{"formula": "W₂MoS₅Se", "sg": "Cm, #8", "xc": "GFN1-xTB (tight binding)", "electron effective mass [electron masses]": 0.97}
{"formula": "rocksalt magnesium sulfide", "case": "+3.6% shear, axes [001] and [110]", "xc": "optB88-vdW", "remark": "doubtful", "electron effective mass [electron masses]": 0.35}
{"formula": "β-Y2Si2O7", "sg": "C2/m", "xc": "PBEsol", "electron effective mass [electron masses]": 0.51}
{"formula": "Na2O", "sg": "Pn-3m", "xc": "LDA", "electron effective mass [electron masses]": 0.23}
{"formula": "KNaH₄N₂", "sg": "Pm, #6", "case": "pressure: 4.5 GPa", "xc": "PBE", "electron effective mass [electron masses]": 0.41}
{"formula": "hafnium titanate", "sg": "I4̄m2, #119", "case": "under biaxial strain of -2.4% in the (001) plane", "xc": "PBEsol", "remark": "doubtful", "electron effective mass [electron masses]": 0.82}
{"formula": "beta-silicon nitride", "case": "under biaxial strain of -1.5% in the (101̄0) plane", "xc": "WC", "electron effective mass [electron masses]": 0.66, "observed": "Si3N4 (amorphous): electron mass = 0.5 m_e (film, approximate value)"}
{"formula": "indium fluoride", "sg": "Pm3̄m, #221", "case": "under biaxial strain of -1% in the (110) plane", "xc": "PBE", "electron effective mass [electron masses]": 0.40}
{"formula": "InGaO₃", "sg": "R3̄, #148", "case": "+1.6% biaxial (0001) strain at constant perpendicular cell length", "xc": "PBE+D3(BJ)", "electron effective mass [electron masses]": 0.16}
{"formula": "CdZn₂SeTe₂", "sg": "Cm, #8", "case": "under biaxial strain of +2.4% in the (010) plane", "xc": "PBEsol", "electron effective mass [electron masses]": 0.06}
{"formula": "Mg₄HfSnO₈", "sg": "P2/m, #10", "xc": "r2SCAN", "electron effective mass [electron masses]": 0.43}
{"formula": "rubidium trisulfide", "sg": "Cmc2₁, #36", "xc": "PBE", "electron effective mass [electron masses]": 0.66}
{"formula": "rhodochrosite (manganese carbonate)", "case": "under biaxial strain of -1% in the (101̄0) plane", "xc": "PBE", "electron effective mass [electron masses]": 1.58}
{"formula": "indium(III) bromide", "sg": "R3̄c, #167", "xc": "r2SCAN", "electron effective mass [electron masses]": 0.33}
{"formula": "CdInAlO₄", "sg": "R3m, #160", "xc": "LDA", "electron effective mass [electron masses]": 0.23}
{"formula": "W₃MoSe₆Te₂", "sg": "Pmm2, #25", "xc": "PBE+D3(BJ)", "electron effective mass [electron masses]": 0.64}